Calculated properties

With GGA-PBEsol, we obtain for SnSi4C [Cm] a near-Fermi-level density of states (DOS, window half-width ≈ 0.4 eV) of 0.196 states/eV per atom.

With GGA-PBEsol, we obtain for BaCaHg2Ge2 [P-3m1] (1 + 1 superlattice) a near-Fermi-level density of states (DOS, window half-width ≈ 0.4 eV) of 0.241 states/eV per atom.

Calculations on a freestanding sheet of InSb2Se with optB86b-vdW (remark: doubtful) yield a work function φ of 5.45 eV.

Calculations on hexagonal MoTaC2 [P-6m2] (3 + 3 superlattice) with MS-PBEl (remark: doubtful: it includes the strain energy of another functional's geometry) yield an enthalpy of formation of -0.12 eV atom⁻¹.